Task: estimate the SCAN result for RuTa (space group P4/mmm) (+1.5% strain applied along the [001] axis).
Answer: reflectivity at 589 nm 51.80 %, RI at 589 nm 4.090, imaginary refractive index (589 nm) 2.835, RI at 193 nm 1.822 and imaginary refractive index (193 nm) 3.247